Calculated properties

PBE predicts that potassium lanthanum titanium oxide (KLaTi2O6) (P4/mmm, tetragonal) has a density ρ of 5.046 g/cm^3, a nearest-neighbor distance averaged over all atoms of 2.113 angstrom, a cell parameter a of 3.929 angstrom, a c-axis length of 7.881 angstrom and a mean distance between the potassium site and the 12 closest atoms of 2.858 angstrom.